First-principles data

formula & space group & case & theory & maximum host-atom displacement Δr_max [angstrom] \\
\hline
Ga2BAs3 & Cm & neutral B interstitial, 30-atom cell & DFT-PBE & 0.779 \\